{"formula": "4H-SiC", "case": "vanadium dopant on a silicon site complexed with carbon on the silicon site, 4H polytype, charge -1, spin 1, on the quasi-cubic site of Si and the quasi-cubic site of Si, about C1 symmetry, nucleus: Si with 4 C at 1.88 to 1.92 Å, 3.03 Å from the atom with the most spin", "xc": "PBEsol on HSE06 geometries", "remark": "the isotropic part lacks core polarization", "isotropic part of the ²⁹Si hyperfine tensor [MHz]": -19.7, "²⁹Si dipolar hyperfine coupling T (A∥ = a_iso + 2T) [MHz]": -0.70}
{"formula": "diamond cubic Si", "sg": "Fd-3m", "case": "Se on Si's site next to Se on Si's site, charge +1, spin 1/2, about D3d symmetry, nucleus: Si with 4 Si at 2.35 to 2.36 Å, 4.41 Å from the atom with the most spin, mean of 6 alike", "xc": "HSE06 hybrid DFT", "remark": "probably depends on the cell's size; sensitive to the k-mesh; the isotropic part lacks core polarization", "isotropic part of the ²⁹Si hyperfine tensor [MHz]": -8.15, "²⁹Si dipolar hyperfine coupling T (A∥ = a_iso + 2T) [MHz]": 0.06}
{"formula": "Si2N2O", "sg": "Cmc21", "case": "Bi on Si's site, charge -2, spin 1/2, about C1 symmetry, nucleus: Si with 1 O at 1.63 Å and 3 N at 1.64 to 1.79 Å, 2.95 Å from the atom with the most spin", "xc": "r²SCAN on HSE06 geometries", "remark": "this charge is never the stable one; the isotropic part lacks core polarization", "isotropic part of the ²⁹Si hyperfine tensor [MHz]": 4.83, "²⁹Si dipolar hyperfine coupling T (A∥ = a_iso + 2T) [MHz]": 0.17}
{"formula": "β-Si3N4", "sg": "P63/m", "case": "Ge on Si's site next to Ge on Si's site, charge -1, spin 1/2, about C1 symmetry, nucleus: Si with 4 N at 1.66 to 1.74 Å, 3.07 Å from the atom with the most spin", "xc": "r²SCAN on HSE06 geometries", "remark": "this charge is never the stable one; the isotropic part lacks core polarization", "isotropic part of the ²⁹Si hyperfine tensor [MHz]": -42.0, "²⁹Si dipolar hyperfine coupling T (A∥ = a_iso + 2T) [MHz]": -4.73}